First-principles data

DFT-HSE06 gives CaAl2Si2 (P6_3/mmc) a density of states within about 0.2 eV of the Fermi level of 0.120 states/eV per atom.
SG4 gives CaAu2GaGe (I4mm) (on the lattice of CaRh2GaGe) a density of states within about 0.2 eV of the Fermi level of 0.406 states/eV per atom.
DFT-PBEsol predicts that RhNiAl2 (Fm-3m) has a density of states within about 0.2 eV of the Fermi level of 0.609 states/eV per atom, a mean Fermi velocity of 4.908 10⁵ m/s, a Drude plasma energy (mean over directions) of 6.474 eV, a resistivity times mean free path, ρλ (mean over directions) of 7.444 10⁻¹⁶ Ω m² and an energy relative to the P4/mmm structure of 34.37 meV/atom.
DFT-r2SCAN predicts that Cu2In (Cmcm) has a density of states within about 0.2 eV of the Fermi level of 0.266 states/eV per atom, a Drude plasma energy (mean over directions) of 7.863 eV and a resistivity times mean free path, ρλ (mean over directions) of 9.513 10⁻¹⁶ Ω m².
HISS predicts that Ta2IrCo3 (R-3m) has a density of states within about 0.2 eV of the Fermi level of 0.407 states/eV per atom, a spin polarisation near the Fermi level of 9.81 % and a largest spin moment on one atom of 1.930 μB.
DFT-r2SCAN gives Zn3InAl (P6_3mc) (remark: doubtful: the k-mesh, or the interpolation on it, may be too coarse) a density of states within about 0.2 eV of the Fermi level of 0.333 states/eV per atom.
r2SCAN+SOC predicts that Y2IrAuC (P4/mmm) has a density of states within about 0.2 eV of the Fermi level of 0.278 states/eV per atom.
DFT-HSE06 predicts that Ca2AuAl7 (P4mm) has a density of states within about 0.2 eV of the Fermi level of 0.185 states/eV per atom.
DFT-PBEsol predicts that Nb4CSb2P (P-3m1) (on the lattice of Zr4CSb2P) has a density of states within about 0.2 eV of the Fermi level of 0.565 states/eV per atom.
DFT-PBEsol gives Ti3MoCu2 (P-3m1) a density of states within about 0.2 eV of the Fermi level of 1.080 states/eV per atom, a shear modulus (Hill average) of 39.91 GPa, a Young's modulus (Hill average) of 110.5 GPa, an elastic constant C11 of 239.4 GPa, an elastic constant C12 of 133.6 GPa and an elastic constant C13 of 102.6 GPa.
DFT-r2SCAN predicts that VRh2Ag (Ama2) has a density of states within about 0.2 eV of the Fermi level of 0.595 states/eV per atom.
DFT-r2SCAN predicts that Cr7Ge (Pm-3) has a density of states within about 0.2 eV of the Fermi level of 0.762 states/eV per atom, a shear modulus (Hill average) of 116.8 GPa, a Young's modulus (Hill average) of 304.5 GPa, an elastic constant C11 of 496.4 GPa, an elastic constant C12 of 138.7 GPa and an elastic constant C44 of 87.27 GPa.
DFT-r2SCAN gives Sc2In2N (R-3m) a density of states within about 0.2 eV of the Fermi level of 0.547 states/eV per atom, a Drude plasma energy (mean over directions) of 5.008 eV, a Drude plasma energy (in the basal plane) of 5.882 eV, a Drude plasma energy (along c) of 2.462 eV, a resistivity times mean free path, ρλ (mean over directions) of 12.60 10⁻¹⁶ Ω m² and a resistivity times mean free path, ρλ (in the basal plane) of 9.433 10⁻¹⁶ Ω m².
v2-sregTM predicts that NbNiPt (C2/c) (+4.5% biaxial strain in the (001) plane) has a density of states within about 0.2 eV of the Fermi level of 0.727 states/eV per atom.
WC gives Fe4Pt5 (I4/mmm) a density of states within about 0.2 eV of the Fermi level of 1.047 states/eV per atom, a spin polarisation near the Fermi level of -51.15 % and a largest spin moment on one atom of 2.866 μB.
PBEsol+SOC predicts that TaAu (P4/mmm) has a density of states within about 0.2 eV of the Fermi level of 0.707 states/eV per atom and a mean Fermi velocity of 5.992 10⁵ m/s.